With ωB97M-V/SMD//B3LYP-D4 with no outer waters, we obtain for the aqueous conversion of [BiF2(H2O)5]⁺ (distorted pentagonal bipyramidal, singlet) to [BiF2(H2O)4]⁺ (octahedral, singlet) (atom balance closed with H2O(liq)) (remark: not checked against measurements) a Gibbs energy change under standard-state conditions at 25 °C of 0.6 kJ/mol. Calculations on the aqueous conversion of C3H3O4⁻ (singlet, closed by a hydrogen bond from an acidic OH to another of its oxygens, protonated at carboxyl O) to C3H3O4⁻ (singlet, protonated at carboxyl O) (ligand, in any protonation state: malonate) with PBE0-D3(BJ)/SMD//B3LYP-D4 with no outer waters (remark: not checked against measurements) yield a Gibbs energy change under standard-state conditions at 25 °C of 29.5 kJ/mol. Calculations on the aqueous conversion of [MnF2(OH)(H2O)]⁻ (distorted tetrahedral, sextet) to [MnF2(OH)]⁻ (trigonal planar, sextet) (atom balance closed with H2O(liq)) with LC-ωPBE-D3(BJ)/SMD//B3LYP-D4 with no outer waters (remark: not checked against measurements) yield a Gibbs energy change under standard-state conditions at 25 °C of 12.6 kJ/mol. With ωB97M-V/SMD//B3LYP-D4 with no outer waters, we obtain for the aqueous conversion of [Ce(H2PO4)(H2O)7]²⁺ (square antiprismatic, doublet, ligand bound by 1 phosphoryl O, protonated at phosphoryl O ×2) to [Ce(H2PO4)(H2O)6]²⁺ (capped trigonal prismatic, doublet, ligand bound by 1 phosphoryl O, protonated at phosphoryl O ×2) (balanced by liquid water; ligand, in any protonation state: phosphate) (remark: not checked against measurements) a Gibbs energy change under standard-state conditions at 25 °C of 2.5 kJ/mol. With LC-ωPBE-D3(BJ)/SMD//B3LYP-D4 with no outer waters, we obtain for the aqueous conversion of [Pb(C5H7O2)(H2O)3]⁺ (roughly square pyramidal, singlet, ligand bound by 2 carbonyl O) to [Pb(C5H7O2)(H2O)2]⁺ (seesaw, singlet, ligand bound by 2 carbonyl O) (balanced by liquid water; ligand, in any protonation state: acetylacetonate) (remark: not checked against measurements) a Gibbs energy change under standard-state conditions at 25 °C of -9.1 kJ/mol. Calculations on the aqueous conversion of [Ru(C3H6NO2)(H2O)4]²⁺ (octahedral, doublet, ligand bound by 1 amine N and 1 carboxyl O) to [Ru(C3H7NO2)(OH)(H2O)4]²⁺ (octahedral, doublet, ligand bound by 1 carboxyl O, protonated at amine N) (balanced by liquid water; ligand, in any protonation state: β-alaninate) with LC-ωPBE-D3(BJ)/SMD//B3LYP-D4 with no outer waters (remark: not checked against measurements) yield a Gibbs energy change under standard-state conditions at 25 °C of 20.7 kJ/mol. Calculations on the aqueous reaction of the singlet octahedral complex [TiF₅(H₂O)]⁻ to give the singlet trigonal-bipyramidal complex [TiF₅]⁻ (atom balance closed with H2O(liq)) with PBE0-D3(BJ)/SMD//B3LYP-D4 with no outer waters (remark: not checked against measurements) yield a Gibbs energy change under standard-state conditions at 25 °C of 5.0 kJ/mol. With PBE0-D3(BJ)/SMD//B3LYP-D4 with no outer waters, we obtain for the aqueous conversion of [In(C2O4)3]³⁻ (distorted octahedral, singlet, ligand bound by 6 carboxyl O) to [In(C2O4)3(H2O)]³⁻ (capped trigonal prismatic, singlet, ligand bound by 6 carboxyl O) (balanced by liquid water; ligand, in any protonation state: oxalate) (remark: not checked against measurements) a Gibbs energy change under standard-state conditions at 25 °C of 26.9 kJ/mol. Calculations on the aqueous conversion of H2P2O7²⁻ (singlet, protonated at phosphoryl O ×2) to H2P2O7²⁻ (singlet, closed by a hydrogen bond from an acidic OH to another of its oxygens, protonated at phosphoryl O ×2) (ligand, in any protonation state: pyrophosphate) with LC-ωPBE-D3(BJ)/SMD//B3LYP-D4 with no outer waters (remark: not checked against measurements) yield a Gibbs energy change under standard-state conditions at 25 °C of -12.5 kJ/mol. With PBE0-D3(BJ)/SMD//B3LYP-D4 with no outer waters, we obtain for the aqueous conversion of [Cu(C3H4N2)(OH)] (linear, singlet, ligand bound by 1 ring N, protonated at ring N) to [Cu(C3H3N2)(H2O)2] (T-shaped, singlet, ligand bound by 1 ring N) (balanced by liquid water; ligand, in any protonation state: imidazole) (remark: not checked against measurements) a Gibbs energy change under standard-state conditions at 25 °C of 36.8 kJ/mol. With PBE0-D3(BJ)/SMD//B3LYP-D4 with no outer waters, we obtain for the aqueous conversion of [TiO(C6H4O2)(OH)2]²⁻ (distorted square pyramidal, singlet, ligand bound by 2 phenolic O) to [Ti(C6H4O2)(OH)4]²⁻ (octahedral, singlet, ligand bound by 2 phenolic O) (balanced by liquid water; ligand, in any protonation state: catecholate) (remark: not checked against measurements) a Gibbs energy change under standard-state conditions at 25 °C of 15.7 kJ/mol. With r2SCAN-D4/SMD//B3LYP-D4 with no outer waters, we obtain for the aqueous conversion of [Ca(C2H3O2)(H2O)6]⁺ (dodecahedral, singlet, ligand bound by 2 carboxyl O) to [Ca(C2H3O2)(H2O)7]⁺ (square antiprismatic, singlet, ligand bound by 1 carboxyl O) (balanced by liquid water; ligand, in any protonation state: acetate) (remark: not checked against measurements) a Gibbs energy change under standard-state conditions at 25 °C of 2.4 kJ/mol. With PBE0-D3(BJ)/SMD//B3LYP-D4 with no outer waters, we obtain for the aqueous conversion of [CeF5(H2O)2]⁻ (pentagonal bipyramidal, singlet) to [CeF5(H2O)]⁻ (octahedral, singlet) (atom balance closed with H2O(liq)) (remark: not checked against measurements) a Gibbs energy change under standard-state conditions at 25 °C of -15.7 kJ/mol. Calculations on the aqueous conversion of [NbO(OH)(H2O)4]²⁺ (distorted octahedral, singlet) to [NbO(OH)(H2O)5]²⁺ (pentagonal bipyramidal, singlet) (atom balance closed with H2O(liq)) with LC-ωPBE-D3(BJ)/SMD//B3LYP-D4 with no outer waters (remark: not checked against measurements) yield a Gibbs energy change under standard-state conditions at 25 °C of 19.2 kJ/mol. With ωB97M-V/SMD//B3LYP-D4 with no outer waters, we obtain for the aqueous conversion of [Sc(H2O)7]³⁺ (capped octahedral, singlet) to [Sc(H2O)8]³⁺ (square antiprismatic, singlet) (atom balance closed with H2O(liq)) (remark: not checked against measurements) a Gibbs energy change under standard-state conditions at 25 °C of 6.5 kJ/mol. With ωB97M-V/SMD//B3LYP-D4 with no outer waters, we obtain for the aqueous conversion of [TiCl(H2O)5]³⁺ (octahedral, singlet) to [TiCl(H2O)6]³⁺ (pentagonal bipyramidal, singlet) (atom balance closed with H2O(liq)) (remark: not checked against measurements) a Gibbs energy change under standard-state conditions at 25 °C of 2.2 kJ/mol.